DFT results

the fourth transition state in the aqueous cleavage of the Si-Sn bond of Si(OH)3-SnH3 (a cluster model of SiGeSn) by water (3 further explicit waters, in pure water, associative path; at this point: Si-O breaks and H transfer) was studied in B3LYP-D4/C-PCM, where its Si–Sn(leaving group) distance equals 4.713 angstrom and its abs(ν_imag) equals 159 cm-1.